Computed values

YMnO3 (yttrium manganese oxide) [P2_1/m, no. 11] | r2SCAN+U | principal component of the electric field gradient at the yttrium site 6.28 ×10²¹ V/m² | EFG asymmetry parameter η at the Y site 0.02 | principal component of the electric field gradient at the manganese site 4.64 ×10²¹ V/m² | EFG asymmetry parameter η at the Mn site 0.94 | magnitude of the Mn quadrupole coupling constant 37.1 MHz | highest pure quadrupole resonance frequency of manganese 9.90 MHz
Ca2ScGaO (calcium scandium gallium oxide) [P4/mmm, no. 123] | DFT (r2SCAN) | principal component of the electric field gradient at the calcium site -2.25 ×10²¹ V/m² | EFG asymmetry parameter η at the Ca site 0.50 | magnitude of the Ca quadrupole coupling constant 2.22 MHz | highest pure quadrupole resonance frequency of calcium 0.463 MHz | principal component of the electric field gradient at the scandium site -3.25 ×10²¹ V/m² | EFG asymmetry parameter η at the Sc site 0.00
C8H18Br4Si2 [P-1, no. 2] | r2SCAN+rVV10 | principal component of the electric field gradient at the silicon site -7.87 ×10²¹ V/m² | EFG asymmetry parameter η at the Si site 0.44
Y2VZnN (yttrium vanadium zinc nitride) [P4/mmm, no. 123] | DFT (r2SCAN) | principal component of the electric field gradient at the yttrium site -7.86 ×10²¹ V/m² | EFG asymmetry parameter η at the Y site 0.73 | principal component of the electric field gradient at the vanadium site -13.7 ×10²¹ V/m² | EFG asymmetry parameter η at the V site 0.00 | magnitude of the V quadrupole coupling constant 17.2 MHz | highest pure quadrupole resonance frequency of vanadium 3.68 MHz
AgAu2Te4 (silver gold telluride) [I4_1/a, no. 88] | r2SCAN+rVV10 | principal component of the electric field gradient at the silver site 7.33 ×10²¹ V/m² | EFG asymmetry parameter η at the Ag site 0.00 | principal component of the electric field gradient at the tellurium site -25.7 ×10²¹ V/m² | EFG asymmetry parameter η at the Te site 0.82
Na2PbCuF6 [P21/c] | r2SCAN+U | principal component of the electric field gradient at the copper site -23.0 ×10²¹ V/m² | EFG asymmetry parameter η at the Cu site 0.09 | magnitude of the Cu quadrupole coupling constant 122 MHz | highest pure quadrupole resonance frequency of copper 61.1 MHz
C15H17Cl2NO [Cc, no. 9] | r2SCAN+rVV10 | principal component of the electric field gradient at the oxygen site -18.6 ×10²¹ V/m² | EFG asymmetry parameter η at the O site 0.87 | magnitude of the O quadrupole coupling constant 11.5 MHz | highest pure quadrupole resonance frequency of oxygen 3.12 MHz | principal component of the electric field gradient at the nitrogen site -12.0 ×10²¹ V/m² | EFG asymmetry parameter η at the N site 0.11
MgZrPd2Zn2 [P-3m1] | DFT (r2SCAN) | principal component of the electric field gradient at the zinc site 7.22 ×10²¹ V/m² | EFG asymmetry parameter η at the Zn site 0.00 | magnitude of the Zn quadrupole coupling constant 21.3 MHz | highest pure quadrupole resonance frequency of zinc 6.39 MHz
Sc-Zr-Rh compound Sc2ZrRh3 [Cmmm, no. 65] | DFT (r2SCAN) | principal component of the electric field gradient at the scandium site -0.21 ×10²¹ V/m² | EFG asymmetry parameter η at the Sc site 0.30 | magnitude of the Sc quadrupole coupling constant 1.10 MHz | highest pure quadrupole resonance frequency of scandium 0.234 MHz | principal component of the electric field gradient at the zirconium site 0.76 ×10²¹ V/m² | EFG asymmetry parameter η at the Zr site 0.17
Ca2CuAu4Ge3 (calcium copper gold germanide) [P-4m2, no. 115] | DFT (r2SCAN) | principal component of the electric field gradient at the calcium site 0.33 ×10²¹ V/m² | EFG asymmetry parameter η at the Ca site 0.03 | magnitude of the Ca quadrupole coupling constant 0.328 MHz | highest pure quadrupole resonance frequency of calcium 0.070 MHz | principal component of the electric field gradient at the copper site 2.65 ×10²¹ V/m² | EFG asymmetry parameter η at the Cu site 0.00
TeOF2 [Pca21] | r2SCAN+rVV10 | principal component of the electric field gradient at the tellurium site -52.3 ×10²¹ V/m² | EFG asymmetry parameter η at the Te site 0.19 | principal component of the electric field gradient at the oxygen site 11.8 ×10²¹ V/m² | EFG asymmetry parameter η at the O site 0.42 | magnitude of the O quadrupole coupling constant 7.28 MHz | highest pure quadrupole resonance frequency of oxygen 2.11 MHz
Sr-Ag-Al compound Sr3Ag3Al [C2/m, no. 12] | DFT (r2SCAN) | principal component of the electric field gradient at the aluminum site 1.61 ×10²¹ V/m² | EFG asymmetry parameter η at the Al site 0.29 | magnitude of the Al quadrupole coupling constant 5.71 MHz | highest pure quadrupole resonance frequency of aluminum 1.69 MHz
CeC2O6 [I-42d, no. 122] | DFT (r2SCAN) | principal component of the electric field gradient at the cerium site -19.9 ×10²¹ V/m² | EFG asymmetry parameter η at the Ce site 0.00 | principal component of the electric field gradient at the carbon site 2.65 ×10²¹ V/m² | EFG asymmetry parameter η at the C site 0.10
ScSbO4 [I4_1md, no. 109] | DFT (r2SCAN) | principal component of the electric field gradient at the scandium site 5.18 ×10²¹ V/m² | EFG asymmetry parameter η at the Sc site 0.50 | magnitude of the Sc quadrupole coupling constant 27.5 MHz | highest pure quadrupole resonance frequency of scandium 5.74 MHz | principal component of the electric field gradient at the antimony site 11.0 ×10²¹ V/m² | EFG asymmetry parameter η at the Sb site 0.23
EuGa2Se4O12 [P2/m, no. 10] | DFT (r2SCAN) | principal component of the electric field gradient at the europium site 5.48 ×10²¹ V/m² | EFG asymmetry parameter η at the Eu site 0.99 | magnitude of the Eu quadrupole coupling constant 120 MHz | highest pure quadrupole resonance frequency of europium 31.7 MHz
C8H6N2O [P2_1/c, no. 14] | r2SCAN+rVV10 | principal component of the electric field gradient at the oxygen site 19.5 ×10²¹ V/m² | EFG asymmetry parameter η at the O site 0.56 | magnitude of the O quadrupole coupling constant 12.0 MHz | highest pure quadrupole resonance frequency of oxygen 3.43 MHz